Calculated properties

formula	symmetry	case	theory	remark	calculated band gap [eV]
ZnxCu1−xWO4 (x = 0.25)	P2/c	disordered solid solution	HSE06 hybrid DFT	The cell didn't keep the structure that is given, since it was strained by 6%, so its values are those of a distorted form	3.30
HfxZr1−xSe3 (x = 0.65)	P21/m	disordered solid solution	HSE06 hybrid DFT	-	0.99
Zn0.875Mg0.125GeP2	I-42d	random alloy	HSE06 hybrid DFT	-	1.93
ZnxPt1−xO (x = 0.625)	P63mc	disordered solid solution	HSE06 hybrid DFT	The cell didn't keep the structure that is given, since its atoms moved up to 1.5 Å from their sites, the atoms of one kind of site moved 0.52 Å together and it was strained by 6%, so its values are those of a distorted form	0.90
(SbxBi1−x)2Se3 (x = 0.25)	Pnma	disordered solid solution	HSE06 hybrid DFT	-	1.48
TiVO4	C2/m	-	r2SCAN+U	-	1.24
Ba2NbO4	I4/mmm	-	r2SCAN meta-GGA	-	0.00
As2S1.875O1.125	P21/c	disordered solid solution	HSE06 hybrid DFT	The cell didn't keep the structure that is given, since its atoms moved up to 1.7 Å from their sites and it was strained by 7%, so its values are those of a distorted form	3.14
Ni5AlSe2	I4/mmm	-	r2SCAN+rVV10	-	0.00
CaxSr1−xMoO4 (x = 0.1)	I41/a	disordered solid solution	HSE06 hybrid DFT	-	5.20
(GdxY1−x)2WO6 (x = 0.25)	P212121	disordered solid solution	HSE06 hybrid DFT	-	4.95
CdxMg1−xSiAs2 (x = 0.643)	I-42d	disordered solid solution	HSE06 hybrid DFT	-	1.77